{"formula": "Co1 Ir3 Y2", "sg": "No. 166", "xc": "r²SCAN", "G-modulus [GPa]": 73.7, "Young's modulus E [GPa]": 195, "Poisson's ratio": 0.32, "theoretical density [g cm⁻³]": 13, "modulus of hydrostatic compression [GPa]": 182, "AU": 0.41}
{"formula": "Ba5 Br2 O9 Ru2", "sg": "No. 194", "xc": "r²SCAN", "G-modulus [GPa]": 23.3, "Young's modulus E [GPa]": 60.8, "Poisson's ratio": 0.30, "theoretical density [g cm⁻³]": 5.19, "modulus of hydrostatic compression [GPa]": 50.9, "AU": 1.1}